Calculated properties

Task: estimate the DFT (r2SCAN) result for nitrogen on the oxygen site with added hydrogen near the interface of a-HfO2 on a-InGa3Zn2O8 (6.4 Å into the amorphous InGa3Zn2O8 from interface 1) (remark: one site in one model; the passivant doesn't stay bonded at the defect; not checked against measurements).
Answer: Eb(H) referenced to H interstitial 4.9 Å inside a-InGa3Zn2O8, bound > 0, EF = midgap of a-InGa3Zn2O8 0.62 eV and binding energy of H relative to interstitial H at 4.9 Å into the amorphous InGa3Zn2O8, positive for bound, EF at the a-InGa3Zn2O8 CBM 0.74 eV